Calculations on the reaction O-H* + AlHMe2 → O-AlHMe* + CH4 (AlHMe2 = hydridodimethylaluminium) at a full inhibitor layer of (dimethylamino)trimethylsilane (bound by SiMe3(NMe2) + H* → SiC3H9* + C2H7N; 2.8 per nm²) on a-SiO2 with an OH site density of 4.1 sites/nm² (in-plane cell area 1.45 nm²) with ωB97M-V//r2SCAN+rVV10 (remark: not checked against measurements; one patch of a glass that a learned potential made; the slab has a lower form) yield a transition-state energy relative to the separated reactants of 0.07 eV, an E_a from the adsorbed state of 1.00 eV, a shift of the transition-state energy by the inhibitor, inhibited less uninhibited surface, each at its best site of 0.81 eV, a reaction energy with the products still adsorbed, referenced to the separated reactants of -2.07 eV and a reaction energy from the separated reactants to the separated products of -2.12 eV. Calculations on HfCl4 adsorbed on a full inhibitor layer of aniline (bound by aniline → aniline*; 1.3 per nm²), less one molecule per cell, on pristine Ir(111) (in-plane cell area 1.59 nm²) with r2SCAN+rVV10 (remark: not checked against measurements; a better pose may have been missed) yield an adsorption energy for molecular (undissociated) adsorption, negative if favourable of -2.47 eV. Calculations on the reaction RuO4 → RuO3* + O* at a full inhibitor layer of 2,2,6,6-tetramethyl-3,5-heptanedione (enol) (bound by Hthd → C11H19O2* + ½ H2; 1.7 per nm²) on pristine (100) surface of TiN (in-plane cell area 1.78 nm²) with optB88-vdW//r2SCAN+rVV10 (remark: not checked against measurements; its electronic state is in doubt; other bonds change too) yield a reaction energy with the products still adsorbed, referenced to the separated reactants of -7.84 eV. With r2SCAN+rVV10, we obtain for the reaction [C6H4FN]H* + Ru(EtCp)2 → [C6H4FN]Ru(EtCp)* + EtCpH (Ru(EtCp)2 = bis(ethylcyclopentadienyl)ruthenium) at a full inhibitor layer of FC6H4NH2 (bound by FC6H4NH2 → C6H5NF* + ½ H2; 2.5 per nm²) on pristine Ru(0001) (in-plane cell area 1.57 nm²) a reacting H···C separation at the transition state of 1.25 angstrom, a reacting Ru···N separation at the transition state of 2.05 angstrom, a reacting N···H separation at the transition state of 1.49 angstrom, a transition-state Ru···C separation, minimum of 5 reacting pairs of 2.17 angstrom and a largest of 5 reacting Ru–C interatomic distances at the saddle point of 3.00 angstrom. With r2SCAN+rVV10, we obtain for the reaction Si-H* + HfCp(NMe2)3 → Si-NMe2* + HfH(C5H5)(NMe2)2 (HfCp(NMe2)3 = (cyclopentadienyl)tris(dimethylamido)hafnium) on β-Si3N4(0001) with 6.0 Si-H/nm² and 6.0 NH/nm² (in-plane cell area 1.50 nm²) a Si–N separation at the saddle point for the bond that forms of 1.93 angstrom, a Hf–H separation at the saddle point for the bond that forms of 2.12 angstrom, a d_TS(Si–H) of the bond cleaved in the reaction of 2.11 angstrom and a lower bound on the imaginary frequency of the transition state of 238 cm^-1. With transition-state theory on rev-vdW-DF2//r2SCAN+rVV10 (no better than guessing on published processes), we obtain for the initial uptake of bis(acetylacetonato)dicarbonylruthenium with no inhibitor on clean Pt(111) surface versus an a-SiO2 surface with 4.1 OH groups per nm² (10 Pa precursor partial pressure) (remark: this method missed its lab check on sticking probabilities; first steps on ideal surfaces, not a film's selectivity; one patch of a glass that a learned potential made; the limits are for a further step that takes 1 s or no time; the slab has a lower form; this approach missed its lab check on selectivity; uptake on Pt(111) may be too high; uptake on SiO2 is rough) a lower limit of log10 r_uptake(Pt(111)) − log10 r_uptake(SiO2) at 150 °C of 6.8 and a log10(uptake rate on Pt(111) / uptake rate on SiO2) at 150 °C, upper limit of 12.8. Calculations on the reaction HfCp(NMe2)3 → Hf(C5H5)(NMe2)2* + NMe2* (HfCp(NMe2)3 = (cyclopentadienyl)tris(dimethylamido)hafnium) on OH-covered m-HfO2(-111) (terminal hydroxyls: 2.3 nm⁻², bridging hydroxyls: 2.3 nm⁻²) (surface cell area 1.31 nm², p = 10 Pa) with transition-state theory on rev-vdW-DF2//r2SCAN+rVV10 (remark: this method missed its lab check on sticking probabilities; the product can fall back, so it assumes a further step that takes 1 s; with estimated vibrations) yield a log10 of net reaction events per site per second at 150 °C, disregarding competing reactions of 1.4, a log10 of net reaction events per site per second at 250 °C, disregarding competing reactions of -1.0, a log10 of net reaction events per site per second at 350 °C, disregarding competing reactions of -3.7 and a log10 of net reaction events per site per second at 450 °C, disregarding competing reactions of -5.7. Calculations on the reaction MoCl5 → MoCl4* + Cl* at a full inhibitor layer of phenylphosphonic acid (bound by PhPO3H2 → PC6H6O3* + ½ H2; 2.0 per nm²), less one molecule per cell, on bare W(110) (1.48 nm² cell) with rev-vdW-DF2//r2SCAN+rVV10 (remark: not checked against measurements; from a constrained structure, not a true saddle) yield a transition-state energy relative to the separated reactants of -6.07 eV, an E_a from the adsorbed state of 0.06 eV and a shift of the transition-state energy by the inhibitor, inhibited less uninhibited surface, each at its best site of 0.07 eV. Calculations on the reaction HfCl4 → HfCl3* + Cl* at a full inhibitor layer of aniline (bound by aniline → C6H6N* + H*; 1.7 per nm²) on bare RuO2(110) (1.18 nm² cell) with optB88-vdW//r2SCAN+rVV10 (remark: not checked against measurements; its electronic state is in doubt; r2SCAN+rVV10's magnetism here may be an artefact; the inhibitors move aside, over an unknown barrier) yield a reaction energy with the products still adsorbed, referenced to the separated reactants of -3.05 eV. With ωB97M-V//r2SCAN+rVV10, we obtain for the reaction Ru(EtCp)* + H2 → RuH* + EtCpH on hydroxylated monoclinic ZrO2(-111), with 4.5 bridging OH per nm², carrying the product of O-H* + Ru(EtCp)(dmpd) → O-Ru(EtCp)* + Hdmpd (in-plane cell area 1.33 nm²) (remark: not checked against measurements) a reaction energy from the separated reactants to the separated products of 2.96 eV. Calculations on the reaction [C6H6O3P]* + HfCl4 → Cl* + [C6H6O3P]HfCl3* at a full inhibitor layer of phenylphosphonic acid (bound by PhPO3H2 → PC6H6O3* + ½ H2; 4.7 per nm²) on pristine Cu(111) (in-plane cell area 1.48 nm²) with r2SCAN+rVV10 (remark: not checked against measurements; a higher saddle may lie on the way; from a constrained structure, not a true saddle; includes a rearrangement of the surface) yield a transition-state energy relative to the separated reactants of 0.74 eV and an E_a from the adsorbed state of 1.18 eV. With r2SCAN+rVV10, we obtain for the reaction MoO2Cl2 → MoO2Cl* + Cl* at a full inhibitor layer of aniline (bound by aniline + OH* → C6H6N* + H2O; 3.3 per nm²) on hydroxylated (0001) face of hexagonal La2O3 at an areal OH density of 10.0 nm⁻² (in-plane cell area 1.20 nm²) (remark: not checked against measurements; from a constrained structure, not a true saddle; the constraint may raise the top; the slab has a lower form; the surface has many forms, and lower ones may exist) a transition-state energy relative to the separated reactants of 0.09 eV, an E_a from the adsorbed state of 0.89 eV and a shift of the transition-state energy by the inhibitor, inhibited less uninhibited surface, each at its best site of 3.13 eV. With transition-state theory on rev-vdW-DF2//r2SCAN+rVV10, we obtain for the reaction C2H5O* → C2H4O + H* at a full inhibitor layer of ethanol (bound by EtOH + OH* → C2H5O* + H2O; 5.7 per nm²) on wurtzite CoO(0001) with 5.7 bridging OH per nm² (a model of cobalt's native oxide) (1.40 nm² cell) (remark: r2SCAN+rVV10 missed its lab check on layers' densities and losses; an unconfirmed saddle; the saddle may be that of another motion; this method nearly closes the oxide's gap; with estimated vibrations) an Arrhenius activation energy of the forward reaction at 250 °C of 1.07 eV, a log10[k₊ (s⁻¹)] for the forward reaction at 250 °C of 3.2 and a log10(k_rev/s⁻¹) at 250 °C of 10.2. Calculations on the reaction Ru(tmm)(CO)3 → Ru(CO)3* + tmm* (Ru(tmm)(CO)3 = tricarbonyl(trimethylenemethane)ruthenium) on Mo(110) with a (2×1) array of threefold-coordinated O adatoms at a coverage of 0.5 ML (surface cell area 1.12 nm², p = 10 Pa) with transition-state theory on optB88-vdW//r2SCAN+rVV10 (remark: r2SCAN+rVV10 missed its lab check on sticking probabilities; a lower, reacted state exists; crowded by its periodic images; with estimated vibrations) yield an Arrhenius E_a of the reaction from the adsorbed state at 250 °C of 0.50 eV, a base-10 logarithm of the unimolecular rate constant from the adsorbed state in s⁻¹ at 250 °C of 8.9, a log10(k_rev/s⁻¹) at 250 °C of 8.3 and a log10 of the gross forward rate per site in s⁻¹ at 250 °C, not corrected for the reverse reaction of 0.6. Calculations on MoCl5 adsorbed on a full inhibitor layer of aniline (bound by aniline + OH* → C6H6N* + H2O; 4.9 per nm²), less one molecule per cell, on hydroxylated wurtzite ZnO(0001), with 5.6 bridging OH per nm² (1.44 nm² cell) with transition-state theory on HSE06-D3(BJ)//r2SCAN+rVV10 (remark: not checked against measurements; its electronic state is in doubt; the adsorbed precursor is ionized, so this holds only at about one per cell; the polar slab has an unscreened field; with estimated vibrations) yield an Arrhenius E_a for molecular desorption at 400 °C of 0.88 eV, a log10 of the rate coefficient for molecular desorption in s⁻¹ at 250 °C of 8.0, a log10 of the rate coefficient for molecular desorption in s⁻¹ at 400 °C of 10.0 and a log10 of the rate coefficient for molecular desorption in s⁻¹ at 550 °C of 11.1. Calculations on (cyclopentadienyl)indium adsorbed on a full inhibitor layer of aniline (bound by aniline + OH* → C6H6N* + H2O; 4.5 per nm²) on a-Al2O3 with an OH site density of 7.2 sites/nm² (surface cell area 1.11 nm², p = 10 Pa) with transition-state theory on r2SCAN+rVV10 (remark: not checked against measurements; one patch of a glass that a learned potential made; the slab has a lower form; with estimated vibrations) yield a common logarithm of the fraction of sites occupied by the intact molecule at equilibrium at 250 °C, disregarding reactions of -9.6. Calculations on the reaction Ge-H* + Si3H8 → Ge-SiH(SiH3)2* + H2 on Si0.5Ge0.5(100)-(2×1) slab with one H adsorbed on each atom of the surface dimers (surface cell area 1.22 nm², p = 10 Pa) with transition-state theory on r2SCAN+rVV10 (remark: this method missed its lab check on sticking probabilities; one random arrangement of the alloy) yield an Arrhenius E_a of the reaction from the adsorbed state at 250 °C of 1.90 eV, a log10(A / s⁻¹) for the reaction from the adsorbed state at 250 °C of 12.7, a base-10 logarithm of the unimolecular rate constant from the adsorbed state in s⁻¹ at 250 °C of -5.6, a log10(k_rev/s⁻¹) at 250 °C of -10.5 and a log10 of the reaction probability per impingement at T = 250 °C of -19.3. With transition-state theory on rev-vdW-DF2//r2SCAN+rVV10, we obtain for the reaction Hf(NEtMe)4 → C12H31HfN4* + H* (by C-H scission, with the H going to the surface's N; Hf(NEtMe)4 = tetrakis(ethylmethylamido)hafnium) on pristine cubic TaN(100), distorted (surface cell area 1.54 nm², p = 10 Pa) (remark: this method missed its lab check on sticking probabilities; a structure isn't fully relaxed; its electronic state is in doubt; the ideal slab's distortion is peculiar to this cell; with estimated vibrations) a log10 of net reaction events per site per second at 150 °C, disregarding competing reactions of 1.8, a log10 of net reaction events per site per second at 250 °C, disregarding competing reactions of 3.6, a log10 of net reaction events per site per second at 350 °C, disregarding competing reactions of 4.0 and a log10 of net reaction events per site per second at 450 °C, disregarding competing reactions of 3.9. With rev-vdW-DF2//r2SCAN+rVV10, we obtain for the reaction O-H* + Ru(PhEt)(Et-chd) → O-Ru(Et-chd)(PhEt·H)* (Ru(PhEt)(Et-chd) = (1-ethyl-1,4-cyclohexadiene)(ethylbenzene)ruthenium) on a-MoO3 surface (4.1 OH nm⁻²) representing the native oxide of molybdenum (in-plane cell area 1.46 nm²) (remark: not checked against measurements; one patch of a glass that a learned potential made) a reaction energy with the products still adsorbed, referenced to the separated reactants of -0.95 eV. With optB88-vdW//r2SCAN+rVV10, we obtain for the reaction O-H* + Mo(cht)(CO)3 → O-Mo(CO)3(cht·H)* (Mo(cht)(CO)3 = tricarbonyl(cycloheptatriene)molybdenum) on amorphous WO3 with 4.1 OH/nm² (model of the native oxide on W) (in-plane cell area 1.46 nm²) (remark: not checked against measurements; one patch of a glass that a learned potential made) a ΔE, separated reactants → adsorbed products, annealed surface of -1.36 eV. Calculations on the reaction O-H* + Hf(MeCp)2Me(OMe) → O-Hf(MeCp)2(OMe)* + CH4 (Hf(MeCp)2Me(OMe) = methoxo(methyl)bis(methylcyclopentadienyl)hafnium) on Si(100)-(2×1), with one OH and one H on each dimer, and every OH on the same side of the row (1.18 nm² cell) with HSE06-D3(BJ)//r2SCAN+rVV10 (remark: r2SCAN+rVV10 missed its lab check on barriers) yield an E_a from the adsorbed state of 0.62 eV and a transition-state energy relative to the separated reactants of -0.49 eV.